DFT results

Task: estimate the HSE result for MoCrF6 (R-3).
Answer: high-frequency dielectric constant 2.63, refr. index 1.62, birefringence magnitude 0.034, normal-incidence reflectance below the band gap 0.056 and αel 8.64 Å³ per formula unit

Q: What does r²SCAN give for PbRbIO6 (P6_322)?
A: The ordinary refractive index is 1.899 and the refractive index for light polarized along the c axis is 1.546.

Q: What does r2SCAN+U give for YNi2SbO6 (R3) (at 300 K)?
A: The phonon frequency below which 50% of the heat is carried for a grain size of 100 nm is 85 cm⁻¹ and the phonon frequency below which 90% of the heat is carried for a grain size of 100 nm is 179 cm⁻¹.

Task: estimate the r2SCAN and HSE06 result for ReSc6O12 (R-3).
Answer: high-frequency dielectric constant 4.63, vibrational part of the static dielectric constant 21.7, refr. index 2.15, birefringence magnitude 0.051, normal-incidence reflectance below the band gap 0.133 and αel 28.1 Å³ per formula unit

Task: estimate the r²SCAN result for Bi14O16(SO2)(SO4)4 (C2).
Answer: average volume per atom 15 Å3/atom

Task: estimate the r²SCAN result for CuBa2TeO6 (P-1).
Answer: average on-site harmonic force constant for barium 95 N/m, average on-site harmonic force constant for copper 178 N/m, average on-site harmonic force constant for tellurium 701 N/m and average on-site harmonic force constant for oxygen 178 N/m

Q: What does r²SCAN give for silicon dioxide (C222)?
A: The powder SHG coefficient is 0.03 pm/V, the largest nonlinear optical coefficient d with fundamental and second harmonic polarised in the same direction is 0.04 pm/V and the Miller coefficient is 0.034 pm/V.

Q: What does r²SCAN give for Zn4Pt4La3 (Immm)?
A: The pressure dependence ∂νi/∂P of the highest-frequency vibration is 3.3 cm-1/GPa, the Grüneisen parameter of the highest-frequency mode is 1.75, the minimum mode Grüneisen parameter for frequencies at or above 50 cm-1 is 0.7 and the K is 101 GPa.